TiFe3Tl2 (P4/mmm) | r2SCAN-L (remark: doubtful) | N(E) within ~0.2 eV of EF: 0.582 states/eV per atom | degree of spin polarisation around EF: -39.97 % | largest local magnetic moment (spin contribution): 2.706 μB
Fe3Pt2Pd5 (P4/mmm), fixed Fe3Pt2Ni5 cell | r2SCAN (remark: doubtful) | N(E) within ~0.2 eV of EF: 0.620 states/eV per atom
La4PdAg3 (Pmm2), (001) in-plane biaxial strain of +0.75% | vdW-DF2 | N(E) within ~0.2 eV of EF: 1.060 states/eV per atom
Pd3GeSe5 (R3) | HSE06 | N(E) within ~0.2 eV of EF: 0.256 states/eV per atom